Q: What does RPBE ΔSCF on r2SCAN+rVV10 geometries give for a surface Co atom (bonded to 7 Si, and to Mo of the adsorbate; 0.8 Å below the adsorbate-free surface's top heavy atom) beside intact adsorbed MoOCl4 on bare CoSi2(111), ending in a Si-Co-Si trilayer (coverage 0.91 per nm²) (remark: its lab check passed, but had no case like this; partly dissociated, with a bond stretched by over 18%; at best metastable, as a reacted form is lower)?
A: The Co 2p3/2 core-level shift with respect to the substrate line is -0.12 eV.

Q: What does r2SCAN ΔSCF on r2SCAN+rVV10 geometries give for a surface Co atom (bonded to 9 Co, and to Cl and W of the adsorbate; level with the adsorbate-free surface's top heavy atom; one of 3 alike) beside the adsorbed product of the step WCl5 → WCl4* + Cl* on Co(0001) (clean surface) (θ = 1.19 nm⁻²) (remark: its lab check passed, but had no case like this; the program warned about the relaxation's electronic state; the product may have lower forms; about the mean of a spin-split line)?
A: The Co 2p3/2 core-level shift with respect to the substrate line is -0.11 eV, the Co 2p3/2 BE shift from the substrate line (initial-state part only) is -0.14 eV and the relaxation contribution to the Co 2p3/2 chemical shift with respect to the substrate peak is 0.03 eV.